{"compound": "Ga3AlAs4", "space_group": "Pmm2", "system": "neutral As-on-Al antisite, 32-atom cell, from the pure elements", "method": "AM05", "remark": "doubtful: it includes the strain energy of another functional's geometry", "energy of formation [eV]": 2.3}
{"compound": "LiMnSb", "space_group": "P4/nmm", "system": "neutral Sb monovacancy (V_Sb), 24-atom cell, from the pure elements", "method": "hybrid DFT (HSE06)", "remark": "doubtful: it includes the strain energy of another functional's geometry", "energy of formation [eV]": 3.4}
{"compound": "Ba2VPO7", "space_group": "Cm", "system": "neutral O monovacancy (v_O) (site 1 of 5), 33-atom cell, from the pure elements", "method": "DFT (PBEsol)", "energy of formation [eV]": 5.4}
{"compound": "Al5Ge", "space_group": "Cmmm", "system": "neutral Ge-on-Al antisite defect (Ge_Al) (site 1 of 3), 36-atom cell, Al-rich", "method": "optB86b-vdW", "remark": "doubtful: it includes the strain energy of another functional's geometry", "energy of formation [eV]": 0.0}
{"compound": "Y2AgGe2", "space_group": "P4/mbm", "system": "neutral N interstitial (N_i), 30-atom cell, from the pure elements", "method": "PET-OMat-S (machine-learned potential)", "energy of formation [eV]": -1.4}
{"compound": "Ti5In2Sb", "space_group": "I4/mmm", "system": "neutral Sb vacancy, 32-atom cell, from the pure elements", "method": "TM", "remark": "doubtful: it includes the strain energy of another functional's geometry", "energy of formation [eV]": 5.5}
{"compound": "ordered Ta0.5Nb0.5O2", "space_group": "I41", "system": "neutral O monovacancy (V_O) (site 4 of 4), 24-atom cell, from the pure elements", "method": "DFT (r2SCAN)", "energy of formation [eV]": 6.3}
{"compound": "MnAuO3", "space_group": "P21/m", "system": "neutral Au interstitial, 30-atom cell, from the pure elements", "method": "DFT (PBEsol)", "remark": "not the ground state; doubtful: it relaxed to a cell whose proportions differ from the given one's by over 8%", "energy of formation [eV]": 3.7}
{"compound": "Ni5GeAs", "space_group": "P4/mmm", "system": "neutral Ni monovacancy (V_Ni) (10-fold site), 28-atom cell, from the pure elements", "method": "DFT (r2SCAN)", "energy of formation [eV]": 0.7}
{"compound": "Mg3ZrIr4", "space_group": "P4/mmm", "system": "neutral Zr monovacancy (V_Zr), 32-atom cell, from the pure elements", "method": "vdW-DF", "remark": "doubtful: it includes the strain energy of another functional's geometry", "energy of formation [eV]": 5.2}
{"compound": "NiRh2Al3", "space_group": "P-3m1", "system": "neutral Al monovacancy (V_Al) (8-fold site), 36-atom cell, from the pure elements", "method": "DFT (r2SCAN)", "energy of formation [eV]": 2.3}
{"compound": "Sc2CoSi2", "space_group": "P4/mbm", "system": "neutral Co-on-Si antisite defect (Co_Si), 30-atom cell, from the pure elements", "method": "DFT (PBEsol)", "energy of formation [eV]": 2.2}
{"compound": "La5AlSe8", "space_group": "I-4", "system": "neutral Se vacancy (site 2 of 2), 28-atom cell, from the pure elements", "method": "SOGGA11", "remark": "doubtful: it includes the strain energy of another functional's geometry", "energy of formation [eV]": 3.6}
{"compound": "BaRuSbO6", "space_group": "P312", "system": "neutral Cu interstitial (Cu_i), 27-atom cell, from the pure elements", "method": "MACE-MPA-0 (machine-learned potential)", "energy of formation [eV]": 0.6}
{"compound": "Au4AgCu2Sn5", "space_group": "P3m1", "system": "neutral Au monovacancy (V_Au) (site 4 of 4), 36-atom cell, from the pure elements", "method": "DFT (r2SCAN)", "energy of formation [eV]": 0.8}
{"compound": "HfZr2TiN4", "space_group": "P3m1", "system": "neutral N monovacancy (V_N) (next to 2 N, 3 Ti and 3 Zr), 32-atom cell, from the pure elements", "method": "r²SCAN+rVV10", "energy of formation [eV]": 3.5}
{"compound": "Mg2SeI2", "system": "neutral Se monovacancy (V_Se) in a sheet, 35-atom cell, from the pure elements", "method": "hybrid DFT (HSE06)", "remark": "doubtful: it includes the strain energy of another functional's geometry", "energy of formation [eV]": 4.5}
{"compound": "Mg2ScSbO6", "space_group": "R3", "system": "neutral Sb monovacancy (V_Sb), 40-atom cell, from the pure elements", "method": "SevenNet-l3i5 (machine-learned potential)", "energy of formation [eV]": 12.1}
{"compound": "Sr2PdAl", "space_group": "R3m", "system": "neutral Al-on-Pd antisite defect (Al_Pd), 28-atom cell, from the pure elements", "method": "DFT (PBEsol)", "energy of formation [eV]": 1.2}
{"compound": "In2Al2NP3", "space_group": "Pmm2", "system": "neutral N-on-P antisite defect (N_P) (site 1 of 2), 32-atom cell, from the pure elements", "method": "MACE-MPA-0 (machine-learned potential)", "energy of formation [eV]": 0.0}
{"compound": "Pt9AuCu2", "space_group": "P4/mmm", "system": "neutral Pt vacancy (site 4 of 4), 48-atom cell, from the pure elements", "method": "DFT (r2SCAN)", "energy of formation [eV]": 1.1}
{"compound": "Hf2Pt3Se5Te5", "space_group": "P1", "system": "neutral Te monovacancy (V_Te) (site 2 of 5), 30-atom cell, from the pure elements", "method": "r²SCAN+D3(BJ)", "energy of formation [eV]": 2.0}
{"compound": "HfZrPtTe6", "space_group": "P3m1", "system": "neutral Te monovacancy (V_Te) (site 3 of 6), 36-atom cell, from the pure elements", "method": "r²SCAN+D3(BJ)", "energy of formation [eV]": 3.6}
{"compound": "TiMnRhSn", "space_group": "F-43m", "system": "neutral Rh-on-Mn antisite, 32-atom cell, from the pure elements", "method": "DFT (r2SCAN)", "remark": "doubtful: it includes the strain energy of another functional's geometry", "energy of formation [eV]": -0.1}
{"compound": "PtCu8", "space_group": "I4/mmm", "system": "neutral C interstitial (C_i), 27-atom cell, Cu-rich", "method": "DFT (r2SCAN)", "energy of formation [eV]": 2.8}
{"compound": "La2Cu4AlSn3", "space_group": "P-4m2", "system": "neutral Al-on-La antisite defect (Al_La), 30-atom cell, from the pure elements", "method": "DFT (PBEsol)", "energy of formation [eV]": 3.8}
{"compound": "Hf6CuZn5", "space_group": "C2/m", "system": "neutral Hf monovacancy (V_Hf) (next to 1 Cu and 7 Zn), 24-atom cell, from the pure elements", "method": "r²SCAN+SOC", "remark": "doubtful: it includes the strain energy of another functional's geometry", "energy of formation [eV]": 1.9}
{"compound": "Ba4La3YTe8", "space_group": "R-3m", "system": "neutral Te monovacancy (V_Te) (next to 3 Ba and 3 La), 32-atom cell, from the pure elements", "method": "DFT (PBEsol)", "energy of formation [eV]": 4.1}
{"compound": "Zn13Al2", "space_group": "R-3m", "system": "neutral Zn monovacancy (V_Zn) (6-fold site), 30-atom cell, Al-rich", "method": "r²SCAN+D4", "energy of formation [eV]": 0.8}
{"compound": "Mg3Au2In", "space_group": "Pmc21", "system": "neutral Au monovacancy (V_Au) (next to 1 In and 8 Mg), 24-atom cell, from the pure elements", "method": "optB86b-vdW", "remark": "doubtful: it includes the strain energy of another functional's geometry", "energy of formation [eV]": 1.8}
{"compound": "MgSc2Hf", "space_group": "P4/mmm", "system": "neutral Sc monovacancy (V_Sc), 48-atom cell, from the pure elements", "method": "optB88-vdW", "remark": "doubtful: it includes the strain energy of another functional's geometry", "energy of formation [eV]": 1.8}
{"compound": "Ca2Pb", "space_group": "Pnma", "system": "neutral Cu interstitial (Cu_i), 24-atom cell, Pb-rich", "method": "DFT (r2SCAN)", "remark": "doubtful: it includes the strain energy of another functional's geometry", "energy of formation [eV]": 1.5}